Computed values

Task: estimate the r2SCAN meta-GGA result for Ca6N3HBr2 [P-3m1].
Answer: formation enthalpy -1.41 eV/atom

Task: estimate the r2SCAN meta-GGA result for CaSiAs2 [I-42d].
Answer: formation enthalpy -0.70 eV/atom

Task: estimate the r2SCAN meta-GGA result for Ti5MoN6 [C2/m].
Answer: formation enthalpy -1.68 eV/atom

Q: What does HSE06 hybrid DFT give for VCa5O6 [C2/m]?
A: The formation enthalpy is -2.89 eV/atom.

Q: What does r²SCAN+rVV10 give for Au2I3Br [P-1]?
A: The formation enthalpy is -0.04 eV/atom.

Q: What does r2SCAN meta-GGA give for TiCr2Se4 [C2/m]?
A: The formation enthalpy is -1.01 eV/atom.

Q: What does r2SCAN meta-GGA give for stannite-type CoCu2GeSe4?
A: The formation enthalpy is -0.32 eV/atom.

Task: estimate the r²SCAN+rVV10 result for Sr4BiAsO [I4mm].
Answer: formation enthalpy -1.81 eV/atom

Task: estimate the r2SCAN meta-GGA result for Ni8Fe3 [C2/m].
Answer: formation enthalpy -0.10 eV/atom

Task: estimate the r²SCAN+rVV10 result for BaAs2P [P-1].
Answer: formation enthalpy -0.78 eV/atom

Task: estimate the r2SCAN meta-GGA result for orthorhombic NiSi [Pnma].
Answer: formation enthalpy -0.47 eV/atom
In experiments on NiSi (Pnma), the formation enthalpy is -89.6 kJ/mol (298 K).

Task: estimate the r²SCAN+rVV10 result for Cd4SeS3 [Pmn21].
Answer: formation enthalpy -0.77 eV/atom

Q: What does r2SCAN meta-GGA give for Co4Sc4Ge7 [I4/mmm]?
A: The formation enthalpy is -0.56 eV/atom.

Task: estimate the r²SCAN+rVV10 result for MgSnP2 [I-42d].
Answer: formation enthalpy -0.41 eV/atom

Q: What does r2SCAN meta-GGA give for MgMo3S4 [P-1]?
A: The formation enthalpy is -0.98 eV/atom.

Q: What does r2SCAN meta-GGA give for ilmenite MnCoO3?
A: The formation enthalpy is -1.74 eV/atom.

Q: What does OFR2 give for Rh2FeSn [I4/mmm]?
A: The formation enthalpy is -0.29 eV/atom.

Task: estimate the r2SCAN meta-GGA result for Ru3Ta [Pm-3m].
Answer: formation enthalpy -0.20 eV/atom

Task: estimate the r2SCAN meta-GGA result for NaFe4B4 [P42/n].
Answer: formation enthalpy -0.06 eV/atom

Task: estimate the HSE06+D3 result for Fe2Sr3O5Br2 [I4/mmm].
Answer: formation enthalpy -2.44 eV/atom

Q: What does r²SCAN+rVV10 give for half-Heusler BiCoZr?
A: The formation enthalpy is -0.43 eV/atom.

Q: What does r²SCAN+rVV10 give for Cd2Sn2As3P [C2]?
A: The formation enthalpy is -0.17 eV/atom.

Task: estimate the r2SCAN meta-GGA result for Hf3SnO8 [P2].
Answer: formation enthalpy -3.29 eV/atom

Task: estimate the r2SCAN meta-GGA result for Na2ZrGe2O7 [P-1].
Answer: formation enthalpy -2.38 eV/atom

Task: estimate the r²SCAN0 result for Ga2Sr3O6 [P21/c].
Answer: formation enthalpy -2.60 eV/atom

Q: What does r2SCAN meta-GGA give for hcp Mn (no spin)?
A: The formation enthalpy is 0.54 eV/atom.
In experiments on Mn (β, P4332), the formation enthalpy is 2 kJ/mol, or 0.021 eV/atom (298 K).

Task: estimate the r2SCAN meta-GGA result for Ir3CaGe2 [P6/mmm].
Answer: formation enthalpy -0.56 eV/atom

Task: estimate the r²SCAN+U result for HgCrO(PO4) [C2/c].
Answer: formation enthalpy -1.99 eV/atom

Task: estimate the r²SCAN+U result for CrCu6O8 [C2/m].
Answer: formation enthalpy -0.96 eV/atom

Q: What does rev-vdW-DF2 give for AlGeSe3 [R-3]?
A: The formation enthalpy is -0.55 eV/atom.

Q: What does r²SCAN+rVV10 give for chalcopyrite ZnGeP2?
A: The formation enthalpy is -0.28 eV/atom.
Measurements on it find a formation enthalpy of -96.7 kJ/mol.

Task: estimate the HSE06 hybrid DFT result for wolframite-type MoMnO4.
Answer: formation enthalpy -2.00 eV/atom
When MoMnO4 (C2/m) is measured, the formation enthalpy is -284.8 kcal/mol (298 K, solution calorimetry).